DFT results

Calculations on heavily As-doped 4H-SiC (P6_3mc) with 6.25% substitution on the Si sublattice (3.0×10²¹ cm⁻³) (periodic array of neutral dopants, site beside 4 C (quasi-cubic), at the undoped r2SCAN lattice, site symmetry 3m, no spin-orbit coupling) with DFT (r2SCAN) (remark: the same calculation in HSE06 missed its lab check; another form is close in energy, and other methods may prefer it) yield a c-axis optical effective mass of the undoped host at the same electron density in the rigid-band approximation of 1.37 m₀ and a m_opt,⊥c (undoped host, RBA, matched electron concentration) of 0.388 m₀.
With LAK on r²SCAN+rVV10 geometries, we obtain for 2H-MoSe₂ (space group P63/mmc) doped with 2.0×10²¹ cm⁻³ vanadium occupying 12.5% of the molybdenum sites (bulk layered crystal, periodic array of neutral dopants, at the undoped r2SCAN+rVV10 lattice, no spin-orbit coupling) (remark: the same calculation in HSE06 missed its lab check) a m_opt,c of the pristine host under rigid-band hole doping to the same carrier concentration of 1.57 m₀ and a m_opt,⊥c of the pristine host under rigid-band hole doping to the same carrier concentration of 0.903 m₀.
Calculations on hexagonal ZnO (P63mc) with In substituting for 2.78% of the Zn atoms (1.2×10²¹ cm⁻³) (periodic array of neutral dopants, at the undoped r2SCAN lattice, no spin-orbit coupling) with LAK on r²SCAN geometries (remark: the same calculation in HSE06 missed its lab check) yield a c-axis optical effective mass of the undoped host at the same electron density in the rigid-band approximation of 0.458 m₀ and a m_opt,⊥c (undoped host, RBA, matched electron concentration) of 0.475 m₀.
Calculations on crystalline InGaZnO₄ (R3m) at a substitutional Ti doping level of 1.4×10²¹/cm³ (In-site fraction 11.1%) (crystal with Ga and Zn in separate layers, periodic array of neutral dopants, at the undoped r2SCAN lattice, no spin-orbit coupling) with TASK on r²SCAN geometries (remark: the same calculation in HSE06 missed its lab check; dopant states pin the Fermi level, so the carrier count is an estimate) yield a c-axis optical effective mass of the undoped host at the same electron density in the rigid-band approximation of 0.351 m₀ and a m_opt,⊥c (undoped host, RBA, matched electron concentration) of 0.345 m₀.
Calculations on crystalline InGaZnO₄ (R3m) at a substitutional Nb doping level of 3.1×10²¹/cm³ (Zn-site fraction 25%) (crystal with Ga and Zn in separate layers, periodic array of neutral dopants, at the undoped r2SCAN lattice, no spin-orbit coupling) with LAK on r²SCAN geometries (remark: the same calculation in HSE06 missed its lab check) yield a c-axis optical effective mass of the undoped host at the same electron density in the rigid-band approximation of 0.960 m₀ and a m_opt,⊥c (undoped host, RBA, matched electron concentration) of 0.555 m₀.
Calculations on crystalline InGaZnO₄ (R3m) at a substitutional Sn doping level of 1.4×10²¹/cm³ (Ga-site fraction 11.1%) (crystal with Ga and Zn in separate layers, periodic array of neutral dopants, at the undoped r2SCAN lattice, no spin-orbit coupling) with HSE06 on r²SCAN geometries (remark: this method missed its lab check) yield a c-axis optical effective mass of the undoped host at the same electron density in the rigid-band approximation of 0.534 m₀ and a m_opt,⊥c (undoped host, RBA, matched electron concentration) of 0.424 m₀.
With HSE06 on r²SCAN geometries, we obtain for crystalline InGaZnO₄ (R3m) at a substitutional Ge doping level of 3.1×10²¹/cm³ (Ga-site fraction 25%) (crystal with Ga and Zn in separate layers, periodic array of neutral dopants, at the undoped r2SCAN lattice, no spin-orbit coupling) (remark: this method missed its lab check) a c-axis optical effective mass of the undoped host at the same electron density in the rigid-band approximation of 1.05 m₀ and a m_opt,⊥c (undoped host, RBA, matched electron concentration) of 0.532 m₀.
With r²SCAN on r²SCAN+rVV10 geometries, we obtain for 2H-WS₂ (space group P63/mmc) doped with 2.3×10²¹ cm⁻³ chlorine occupying 6.25% of the sulfur sites (bulk layered crystal, periodic array of neutral dopants, at the undoped r2SCAN+rVV10 lattice, no spin-orbit coupling) (remark: the same calculation in HSE06 missed its lab check) a c-axis optical effective mass of the undoped host at the same electron density in the rigid-band approximation of 0.756 m₀ and a m_opt,⊥c (undoped host, RBA, matched electron concentration) of 0.600 m₀.